Calculated properties

1. InGaZnO4 (amorphous, low density, 5.53 g/cm³), O atom (bonded to 3 In and 1 Zn; 2.84 Å from the defect) at interstitial H (charge -1; as H on metal; nearest metals Zn at 1.7 Å, In at 1.9 Å, Zn at 2.9 Å, In at 2.9 Å and In at 3.4 Å): HSE06 on r2SCAN geometries (remark: such values missed their lab check; a learned potential made the glass; usually not the lowest form at this charge; the sign means little, as η is near 1) ¹⁷O C_Q 2.14 MHz